RbNaBr2 (R-3m) by r²SCAN+rVV10 → hole mass (in the ab plane) 3.5 m_e, hole mass (along c) 3.1 m_e
Y3Mg3Rh2Zn (P-62m) by r²SCAN → colour CIELAB (L*) 82, colour CIELAB (a*) 0.00, colour CIELAB (b*) 0.00, colour CIELAB (C*) 0.00
monoclinic Ce$_{4}$TiO$_{4}$S$_{4}$ (#12) by r²SCAN → energy of formation -2.99 eV/atom
rhombohedral SnVS$_{2}$ (#166) by HSE06 → calculated band gap 0.00 eV
cubic UNi$_{2}$Sn (#225) by r²SCAN → unscreened plasma energy of free electrons 2.65 eV, lowest plasmon 15.10 eV, sunlight absorbed by an opaque piece 45 %, daylight through a 10 nm film 26 %, mean interband ε2 from 800 to 2500 nm 44
orthorhombic Mn$_{5}$Si (#38) by r²SCAN → log moment slope with log volume 0.95, hydrostatic bulk modulus 90.9 GPa
rhombohedral LaTc$_{3}$O$_{12}$ (#161) by r²SCAN → distance to the next valence band 0.00 eV
monoclinic InAtBr$_{2}$ (#12) by r²SCAN+rVV10 → volume 35.0 Å³/atom
monoclinic PbH$_{3}$SBr$_{3}$ (#8) by r²SCAN+rVV10 → energy above hull 20 meV/atom, cohesive energy 2.74 eV/atom, density 4.37 g/cm³, formation energy with spin-orbit coupling -0.497 eV/atom
Ca2AgSi3 (Fmmm) by r²SCAN → interband ε2 (0.5 eV) 10, interband ε2 (0.75 eV) 14, interband ε2 (1 eV) 20, interband ε2 (1.25 eV) 12, interband ε2 (1.5 eV) 9.1, interband ε2 (2 eV) 13
BiZnO2F (P4mm) by r²SCAN → field gradient Vzz (F) 4.71 ×10²¹ V/m², field gradient's asymmetry (F) 0.00
orthorhombic SrRh$_{3}$Si$_{2}$ (#74) by r²SCAN → colour CIELAB (L*) 76, colour CIELAB (a*) -3, colour CIELAB (b*) 5, colour CIELAB (C*) 6